First-principles data

Q: What does GGA-PBEsol give for Nb1 Si4 W1 (space group Cmmm, orthorhombic) (remark: doubtful: it includes the strain energy of another functional's geometry)?
A: The E$_{form}$ is -0.5 eV/atom.